First-principles data

Substitutional N complexed with substitutional Sb (N_Ge–Sb_Ge) in diamond-cubic germanium (Fd-3m) (at the experimental lattice parameters, charge state 0, C_3v symmetry) was studied in RPBE, where its mean N–Ge distance over 3 neighbors of the defect N atom in a 64-site cell with one k-point equals 1.966 Å.